{"formula": "Hf3S3Se2Te", "sg": "P3m1", "case": "As substituting for Te, 1 in 4", "xc": "rVV10", "density of states within about 0.4 eV of the Fermi level [states/eV per atom]": 0.160}
{"formula": "Sc4Mo4B5C", "sg": "#1", "xc": "DFT-LDA", "density of states within about 0.4 eV of the Fermi level [states/eV per atom]": 0.494}